First-principles data

We ran HSE06 on Ta2Ti2MoP5 in P-6m2 (remark: doubtful: it includes the strain energy of another functional's geometry) and found that its formation energy is -1.02 eV per atom. We ran r2SCAN on BaPb2SrO4 in Cmmm and found that its formation energy is -1.97 eV per atom. When RbNa2CuO2 in Pnnm is calculated with PBEsol, the formation energy is -1.10 eV per atom. When ScV2N2 in Immm is calculated with r²SCAN-L (remark: doubtful: it includes the strain energy of another functional's geometry), the formation energy is -1.34 eV per atom. We ran LDA on WRuAg2 in I-4m2 (remark: doubtful: it includes the strain energy of another functional's geometry) and found that its formation energy is 0.54 eV per atom. We ran vdW-DF3-opt2 on Rb2SF4Br2 in I4/mmm and found that its formation energy is -1.85 eV per atom. When HgZn3SeTe3 in R3m is calculated with r²SCAN+D3(BJ)-ATM, the formation energy is -0.48 eV per atom. When CaAu5 in P6/mmm is calculated with MS-B86bl, the formation energy is -0.46 eV per atom.